hexagonal Mn$_{5}$Ge$_{3}$ (#193), (10$\bar{1}$2) face by r²SCAN => work function 4.33 eV